Calculations on monoclinic Na2Hf2O5 (C2/m, no. 12) with MACE-MPA-0 (machine-learned potential) yield an enthalpy of formation of -3.0 eV per atom.
With LAK, we obtain for tetragonal SrTiPd2Al (I-4m2, no. 119) an enthalpy of formation of -0.5 eV per atom.
With MS2, we obtain for InAlSe3 (Cc) (remark: doubtful: it includes the strain energy of another functional's geometry) an enthalpy of formation of -0.7 eV per atom.
Calculations on trigonal MgY2S3 (P-3m1, no. 164) with SCAN (remark: doubtful: it includes the strain energy of another functional's geometry) yield an enthalpy of formation of -2.1 eV per atom.
Calculations on La2InGaO6 (R-3) with DFT-PBEsol yield an enthalpy of formation of -2.6 eV per atom.
With MACE-MPA-0 (machine-learned potential), we obtain for orthorhombic Ti4RhCu (Cmmm, no. 65) an enthalpy of formation of -0.4 eV per atom.
Calculations on tetragonal LaAgMo2O8 (I-4, no. 82) with DFT-PBEsol yield an enthalpy of formation of -2.2 eV per atom.
With DFT-r2SCAN, we obtain for tetragonal Pd3GeSi2 (P4/mmm, no. 123) an enthalpy of formation of -0.2 eV per atom.